Calculated properties

| Crystal | Symmetry | System | Functional | Remark | Result |
|---|---|---|---|---|---|
| Fe3Co2Pt | P-3m1, #164 | - | r²SCAN | - | polycrystalline transverse sound velocity 2.454 km/s; Debye characteristic temperature from elastic data 354.7 K |
| CoNi2B | Cmcm | - | r2SCAN+SOC | - | magnetic moment 0.48 μ_B/atom |
| MgS | Pmmn | neutral S vacancy (site 1 of 2), 72-atom cell, S-rich | HSE | doubtful: it includes the strain energy of another functional's geometry | formation energy E_f 4.50 eV |
| Ta4CrMo5C4N6 | P3m1, #156 | dopants on mutually distant sites | r²SCAN | - | electronic density of states near the Fermi level (within about 0.4 eV) 0.249 states/eV per atom |
| ordered Sc2Ga0.5Al0.5N | P-6m2, #187 | - | PET-OMAD-S (machine-learned potential) | - | K0 103 GPa |
| Ag4CuZn5 | P4/mmm | (110) surface, 6.3 Å film | HSE | - | work function φ 4.40 eV |
| RbScF2Cl2 | P4/mmm, #123 | neutral Cl vacancy, supercell size: 24 atoms | r²SCAN | - | avg. 1NN radial relaxation around the defect (+ outward, − inward) -0.060 Å; largest displacement of a host atom 0.096 Å |
| In4Al2P3As3 | Cm, #8 | - | GGA-PBEsol | - | cell volume per atom 24.9 Å³/atom |